Calculated properties

MnAl2O4 spinel (space group Fd-3m), temperature: 300, grain: 20 by r²SCAN+U → share of the heat-carrying phonons' scattering that is by four-phonon collisions at 300 K by the Boltzmann equation in r2SCAN+U 2.8 %, free path beyond which half of the heat is carried at 300 K by the Boltzmann equation in r2SCAN+U 58.1 nm
YCuO2 (space group P63/mmc) by r²SCAN+U → share of the heat-carrying phonons' scattering that is by four-phonon collisions at 300 K by the Boltzmann equation in r2SCAN+U 10.8 %
Rh2WO6 (space group #150) by r²SCAN+U → share of the heat-carrying phonons' scattering that is by four-phonon collisions at 300 K by the Boltzmann equation in r2SCAN+U 3.0 %
Cu2TiTa3O11 (space group #9), temperature: 300 by r²SCAN+U → share of the heat-carrying phonons' scattering that is by four-phonon collisions at 300 K by the Boltzmann equation in r2SCAN+U 11.5 %, free path beyond which half of the heat is carried at 300 K by the Boltzmann equation in r2SCAN+U 11.4 nm